When Ca2RhPd3Ge4 (P-4m2) is calculated with DFT-PBEsol, the ΔEf is -0.74 eV atom⁻¹. When Mn2Fe2Ni3 (R3m) is calculated with DFT-r2SCAN, the ΔEf is 0.03 eV atom⁻¹. When Ga4Se3S (Cm) is calculated with DFT-r2SCAN (remark: doubtful: it includes the strain energy of another functional's geometry), the ΔEf is -0.71 eV atom⁻¹. When La4Cd2Zn2Sb3PO4 (Fmm2) is calculated with DFT-PBEsol, the ΔEf is -1.78 eV atom⁻¹. We ran optB86b-vdW on wolframite-type gallium tantalate (remark: doubtful: it includes the strain energy of another functional's geometry) and found that its ΔEf is -2.64 eV atom⁻¹. When HfFe4Ge6 (I-42m) is calculated with r2SCAN+rVV10 (remark: doubtful: it includes the strain energy of another functional's geometry), the ΔEf is -0.06 eV atom⁻¹. When ordered Sn0.5Si0.5C3 (I-4) is calculated with vdW-DF3-opt1 (remark: doubtful: it includes the strain energy of another functional's geometry), the ΔEf is 0.72 eV atom⁻¹. When monoclinic Cu2SiS3 is calculated with DFT (LDA) (remark: doubtful: it includes the strain energy of another functional's geometry), the ΔEf is -0.58 eV atom⁻¹. When ordered InP0.5As0.25Sb0.25 (P3m1) is calculated with PET-OMat-S+D3(BJ) (machine-learned potential), the ΔEf is -0.10 eV atom⁻¹. When ordered ScBiTe0.75Se0.25 (I4mm) is calculated with DFT-PBEsol, the ΔEf is -0.80 eV atom⁻¹. We ran PET-OMAD-S (machine-learned potential) on Al3Ga3P5As (P1) and found that its ΔEf is -0.46 eV atom⁻¹. When FrSnTe3 (P-1) is calculated with optB86b-vdW (remark: doubtful: it includes the strain energy of another functional's geometry), the ΔEf is -0.44 eV atom⁻¹. When ordered Cd0.75Zn0.25S0.25Se0.75 (Amm2) is calculated with DFT-HSE06, the ΔEf is -0.76 eV atom⁻¹. We ran DFT-HSE06 on AuCuNi3Sn2 (Cm) (remark: doubtful: it includes the strain energy of another functional's geometry) and found that its ΔEf is 0.02 eV atom⁻¹. We ran MACE-MPA-0 (machine-learned potential) on BaCu2P2 (P4/nmm) and found that its ΔEf is -0.49 eV atom⁻¹. We ran TM on Mg3Ge2 (P4/mbm) and found that its ΔEf is -0.18 eV atom⁻¹.